Calculated properties

Crystal, Space group, Method, Result
tetragonal CaNi4SiP2, P4/mmm, GGA-PBEsol, average volume per atom 13.1 Å^3/atom
MgCdSn2P2As2, P1, SevenNet-0 (machine-learned potential), polycrystalline transverse sound velocity 1.931 km/s; θ_D from the mean sound velocity 214.9 K